Simulation summary

ZnGaInO4 [P2/m], F_i, Ga and Zn ordered in rows, charge +2, spin 3/2, about Cs symmetry, nucleus: O with 2 Ga at 1.84 to 2.09 Å and 1 Zn at 2.24 Å, 5.75 Å from the atom with the most spin, mean of 2 alike
functional: HSE06 hybrid DFT
net p spin on the atom (in its PAW sphere): 0.496 electrons

RhAl (CsCl prototype), Σ3 (111)[1-10] symmetric tilt grain boundary, Cu on Rh site, solute concentration at the boundary of 1 atom/0.61 nm²
functional: r2SCAN meta-GGA
remark: not checked against measurements; the fracture surfaces are metastable
Rice-Wang change in the work of separation per solute atom (negative if embrittling) (solute at its most stable site on either fracture surface): -1.15 eV
change in the work of separation per area (solute at its most stable site on either fracture surface): -0.30 J/m²
free-surface segregation energy from a substitutional site in bulk RhAl (negative if bound) (solute at its most stable site on either fracture surface): -1.71 eV

interstitial H in amorphous In-Ga-Zn-O with an In:Ga:Zn atomic ratio of 2:1:2, +1 charge state, OH with O bonded to Zn (2.03 Å) and In×2 (2.15/2.29 Å), d(H···O) = 1.61 Å to the next O
functional: r2SCAN meta-GGA
remark: a learned potential made the glass; this method's wavenumbers just missed their lab check
harmonic O-H stretch wavenumber: 2833 cm-1
O-H bond length: 1.011 Å
Bader charge of H: 0.63 e

SiO2(101) surface (α-cristobalite) bearing 4.9 OH/nm² as single silanols, reaction O-InMe2* + NH3 → O-InMe(NH2)* + CH4 (co-reactant's ligand exchange; following O-H* + InMe3 → O-InMe2* + CH4; the grafted In is bonded to one O and one OH of the surface), 1.63 nm² surface cell
functional: ωB97M-V//r²SCAN+rVV10 with a CCSD(T) cluster correction
remark: r2SCAN+rVV10 missed its lab check on barriers
activation barrier (from the adsorbed state): 1.33 eV
transition-state energy (relative to the separated reactants): 0.48 eV
reverse barrier (from the adsorbed products): 1.24 eV

Mo monomer on Ru(0001) with a quarter of the first-layer atoms replaced by Ga
functional: transition-state theory on r²SCAN+rVV10 with PBEsol's prefactor
remark: not checked against measurements; the slab's magnetism may be an artefact; the added element's arrangement is assumed
rate per path of hopping in the easiest direction (25 °C): 4.5e-08 s⁻¹
rate per path of hopping in the easiest direction (100 °C): 0.00044 s⁻¹
rate per path of hopping in the easiest direction (250 °C): 16 s⁻¹
rate per path of hopping in the easiest direction (400 °C): 5200 s⁻¹

gas-phase dissociation SiMe3(iPr) → SiMe3 + iPr
functional: r²SCAN-D4//ωB97X-D3(BJ)
remark: not checked against measurements
bond dissociation energy at 0 K: 3.22 eV

amorphous In-Ga oxide (In:Ga = 2:1), Ga atom (neighbours O at 1.84, 1.88 and 1.89 Å; nearest metal Ga at 3.13 Å; 1.81 Å from the defect) with the most spin in its sphere at an O vacancy (charge +1; the missing O was bonded to 2 In and 2 Ga; nearest metals Ga at 1.8 Å, In at 2.5 Å, Ga at 2.6 Å, In at 2.8 Å and Ga at 3.4 Å)
functional: r2SCAN meta-GGA
remark: not checked against measurements; a learned potential made the glass; it may ionize in a larger cell; this method's Ga and In couplings were 30 to 70% too small in two measured radicals; the isotropic part lacks core polarization; this form is never the stable one in HSE06
isotropic ⁶⁹Ga hyperfine coupling: 2562 MHz
principal ⁶⁹Ga hyperfine value (smallest in size): 2492 MHz
principal ⁶⁹Ga hyperfine value (middle in size): 2493 MHz
principal ⁶⁹Ga hyperfine value (largest in size): 2699 MHz

hydrogenated amorphous carbon (a-C:H) with 36% H (modelled as C96H54), one CO2 molecule, at one cell's bottleneck, in a ring of 21 C atoms, centred 1.52 Å from the nearest atom of the undisturbed glass, closest contact O to H 1.83 Å
functional: transition-state theory on r²SCAN+rVV10
remark: not checked against measurements; the glass is a bond-switching model; may hold only below about 10^4 Pa; for the intact gas, which may also react with the glass; uncertain by an order of magnitude or more; a real film may be far more permeable
log10 of the permeability in mol/(m s Pa) (that cell's, dilute gas, 25 °C): -49.9

amorphous ternary oxide containing indium and zinc in a mole ratio of 1 to 3, O atom (bonded to 4 In; 3.81 Å from the defect) at interstitial H (charge -1; as H on metal; nearest metals Zn at 1.6 Å, Zn at 1.9 Å, In at 2.9 Å, Zn at 3.0 Å and Zn at 3.0 Å)
functional: r2SCAN meta-GGA
remark: not checked against measurements; a learned potential made the glass; usually not the lowest form at this charge; without the cell's charged background, about 0.2 eV higher per unit of positive charge; with the core hole its sign may differ
initial-state O 1s binding-energy shift (relative to its element's mean in the defect-free film): -0.10 eV
initial-state O 1s binding-energy shift (relative to the same atom without the defect): 0.04 eV

tetragonal TiPbO3 [P4mm], Si_Pb, atoms exchanged with reservoirs of the pure elements
functional: rev-vdW-DF2 with HSE06 band edges
remark: not checked against measurements
formation energy with Fermi level in mid gap: -1.09 eV
most stable charge with Fermi level in mid gap: 2 e

the gas-phase reaction ZrCl3(OSiH3) → ZrCl3 + OSiH3
functional: r²SCAN-D4//PBE0-D3(BJ)
remark: not checked against measurements
bond dissociation enthalpy at 298 K: 534.9 kJ/mol

free-standing brookite TiO2(001) slab with 6 cation layers, Miller indices referred to a 9.2 × 5.4 × 5.1 Å cell, 2 NH3 adsorbed per 50 Å² surface cell on each side
functional: LDA on r²SCAN+rVV10 geometries
remark: not checked against measurements
surface energy (mean of both faces, relative to the crystal and free NH3 at 0 K): 0.35 J/m²
energy change from the bare film (per NH3 taken up, negative if favorable): -1.523 eV

the reaction NH3* + F* → NH2* + HF* on Mo(110) precovered with 10.7 F per nm², 1.12 nm² cell
functional: rev-vdW-DF2
remark: this method missed its lab check on clean surfaces' barriers; an adsorbed state may be short-lived; the layer has a lower arrangement that the search missed; the layer rearranges into a higher form than its reference, and a lower one may exist
reverse activation barrier from the separately adsorbed products: 0.42 eV

4H-SiC, F_i–F_C pair, 4H polytype, charge +1, spin 1/2, on the quasi-cubic site of C, about C1 symmetry, nucleus: F with 2 Si at 1.76 to 1.80 Å, part of the defect, 2.95 Å from the atom with the most spin
functional: PBEsol on HSE06 geometries
remark: probably depends on the cell's size; in a test radical the isotropic part was over 25% off the all-electron value
isotropic ¹⁹F hyperfine coupling a: 843 MHz
axial ¹⁹F hyperfine coupling b (A∥ = a + 2b): -4.97 MHz

GaN, H_i–V_Ga pair, charge +1, spin 3/2, about Cs symmetry, nucleus: Ga with 4 N at 1.93 to 1.94 Å, 1.94 Å from the atom with the most spin, mean of 2 alike, the higher in isotropic coupling's size of 2 such
functional: HSE06 hybrid DFT
remark: a state with opposed spins is lower; the ground state is unsure; the isotropic part lacks core polarization
isotropic ⁶⁹Ga hyperfine coupling a: -35.6 MHz
axial ⁶⁹Ga hyperfine coupling b (A∥ = a + 2b): -0.37 MHz

hydroxylated hexagonal La2O3(0001), with 10.0 OH per nm², reaction HfCl4 → HfCl3* + Cl*, 1.20 nm² cell
functional: r²SCAN+rVV10
remark: other bonds change too; the slab has a lower form; the surface has many forms, and lower ones may exist
length of the new Hf-O bond in the product: 2.10 Å
length of the new Cl-La bond in the product: 2.97 Å

amorphous Al2O3 film on SnO(001), Al atom (bonded to 4 O at 1.70 to 1.86 Å; 1.6 Å into the amorphous Al2O3 from the interface) in a stack
functional: HSE06 ΔSCF on HSE06+D3(BJ) geometries
remark: atoms' shifts narrowly missed their lab check; one small model of the interface; the frozen core made Al's shifts 12% off in test molecules
core-level Al 2p binding-energy shift (relative to the mean line inside the amorphous Al2O3): -0.23 eV

N_O in amorphous In-Ga-Zn-O (In:Ga:Zn = 3:1:1), q = 0, N bound to Zn (1.90 Å), In (2.09 Å) and In (2.09 Å)
functional: r2SCAN meta-GGA
remark: a learned potential made the glass
Bader charge of that N: -1.12 e

the gas-phase reaction [BMe2(NH2)]2 → 2 BMe2(NH2)
functional: ωB97M(2)//PBE0-D3(BJ)
remark: not checked against measurements
dissociation enthalpy at 298 K: 46.1 kJ/mol

one Pt atom on free-standing monolayer 1H-MoS2 with two S vacancies, one in each face and as close as they can be, at 6% biaxial tension
functional: HSE06+rVV10 on r²SCAN+rVV10 geometries
remark: not checked against measurements
barrier to pass through the sheet from where it lands: 0.00 eV

N-site vacancy defect within a 180° ferroelectric domain wall lying in the (10-10) plane of wurtzite AlN, zigzag inversion domain boundary (IDB*), charge state q = +1, one defect per 93 Å² of wall, planar wall motion
functional: PBEsol on r²SCAN+rVV10 geometries
remark: not checked against measurements
barrier for the same area of wall without the defect: 2.868 eV

amorphous In-Ga-Zn oxide (In:Ga:Zn = 1:1:2), Ga atom (bonded to 4 O; 3.63 Å from the defect) at an O vacancy holding one H (charge +1; as H on metal; the missing O was bonded to 1 In, 1 Ga and 2 Zn; nearest metals Zn at 2.0 Å, Zn at 2.0 Å, In at 2.2 Å, Ga at 2.5 Å and Zn at 3.4 Å)
functional: r2SCAN meta-GGA
remark: not checked against measurements; a learned potential made the glass; without the cell's charged background, about 0.2 eV higher per unit of positive charge; with the core hole its sign may differ
initial-state Ga 1s binding-energy shift (relative to its element's mean in the defect-free film): 0.15 eV
initial-state Ga 1s binding-energy shift (relative to the same atom without the defect): 0.11 eV

adsorbed W monomer on compressively strained Cu(100) (1.5%, biaxial)
functional: transition-state theory on PBEsol with r²SCAN+rVV10's prefactor
remark: not checked against measurements; functionals disagree on its spin; the prefactor is assumed, and may be tenfold off
rate per path of exchange with a surface atom (25 °C): 1.7 s⁻¹
rate per path of exchange with a surface atom (100 °C): 480 s⁻¹
rate per path of exchange with a surface atom (250 °C): 290000 s⁻¹
rate per path of exchange with a surface atom (400 °C): 1e+07 s⁻¹

Ta(HN(CH3)2)(N(CH3)2)4(NH2) adsorbed on N-terminated ε-TaN(10-11)
functional: r²SCAN+rVV10//rev-vdW-DF2
remark: the same calculation in rev-vdW-DF2 missed its lab check
formation energy (against Ta(s), CH4(g), NH3(g) and H2(g)): 6.06 eV

SiH2(NHtBu)2 adsorbed on TiN(111), with a full layer of NH in the places of the next N, coverage 0.68 per nm², intact
functional: r²SCAN+rVV10
remark: an idealized termination
net Bader charge on the adsorbate: 0.01 e
work function change on adsorption: 0.24 eV

Si–Si backbond cleavage by aqueous OH⁻ at SiH-Si in the H-terminated Si9 dimer cluster model of Si(100), associative pathway, 3 additional explicit waters, etchant concentration 1 mol/L
functional: LC-ωPBE-D3(BJ)/SMD//B3LYP-D4
remark: this method missed its lab check
Gibbs energy of the reactant complex relative to the separated reactants (25 °C): 32.0 kJ/mol
Gibbs energy of the first transition state relative to the separated reactants (Si-O forms, 25 °C): 57.7 kJ/mol
Gibbs energy of the first intermediate relative to the separated reactants (adduct, 25 °C): 46.1 kJ/mol
Gibbs energy of the second transition state relative to the separated reactants (Si-Si breaks, 25 °C): 70.8 kJ/mol
Gibbs energy of the second intermediate relative to the separated reactants (with the bond broken and a new group on the center, 25 °C): 50.5 kJ/mol
Gibbs energy of the third transition state relative to the separated reactants (H transfer, 25 °C): 51.9 kJ/mol

stepped silicon (001)-(2×1) surface, nonrebonded SB edge structure, all other surface sites capped by H, reaction GeH4(g) → GeH3* + H* (dissociative adsorption) at two neighbouring atoms of a step's edge (bare Si and bare Si), 4.73 nm² surface cell
functional: r²SCAN+rVV10
zero-point correction to the activation barrier (from the adsorbed state): -0.03 eV
zero-point correction to the transition-state energy (relative to the separated reactants): -0.01 eV
zero-point correction to the adsorption energy before reaction: 0.02 eV
zero-point correction to the reaction energy (from the separated reactants to the product): 0.06 eV

Al(110) surface carrying 8.9 adsorbed nitrogen atoms per nm², with no termination before adsorption, reaction NH3(g) → N(surface) + 3/2 H2(g), 0.90 nm² surface cell
functional: rev-vdW-DF2//r²SCAN+rVV10
remark: r2SCAN+rVV10 missed its lab check; a rebuilt layer, which a real surface needn't reach
mean reaction energy (from zero up to this coverage): -1.09 eV

O dangling bond (backed by one Si) near the interface of SiO2 on Si0.75Ge0.25(001) strained to Si, 5.3 Å into the amorphous SiO2 from interface 1, total charge 0, reaction: O-H → bare O + H on a nearby anion
functional: r2SCAN meta-GGA
remark: one path at one site in one model; not checked against measurements
forward barrier: 2.89 eV
reverse barrier: 0.45 eV
reaction energy (final less initial state): 2.44 eV

Mo(HF)(NH)F5* on the Mo/N-terminated β-Mo2N(001) surface
functional: rev-vdW-DF2
remark: a bond is so stretched that an adsorbate may be little more than its pieces; some starts fell apart, so it may be short-lived
net Bader charge on the adsorbate: -1.59 e
work function change on adsorption (one adsorbate per 1.08 nm²): 0.97 eV
highest harmonic wavenumber of the adsorbate: 3515 cm-1

the aqueous oxidation of the Si-Si bond of Si(SiH3)(PH2)(OH)-SiH3 (a cluster model of silicon with phosphorus) by peracetic acid, 3 further explicit waters, etchant at 1 mol/L, multistep oxidation
functional: r²SCAN-D4/SMD//B3LYP-D4
remark: this method missed its lab check
Gibbs energy barrier at 25 °C (largest rise from the reactants or any minimum reached first): 67.2 kJ/mol
log10 of the Eyring rate per bond in s⁻¹ (25 °C, 1 mol/L of etchant): 1.0

Pca2_1 ZrO2 (001) slab in vacuum (6 cation layers), spontaneous polarization along c, positive termination gains 1 F⁻ and negative termination gains 1 H⁺, both per 27 Å²
functional: one-shot HSE06 on r²SCAN+rVV10 orbitals and geometries
remark: not checked against measurements; rough, as the bare film leaves this phase
energy change from the bare film (per pair of charges put on the faces, taking up HF, negative if favorable): -1.264 eV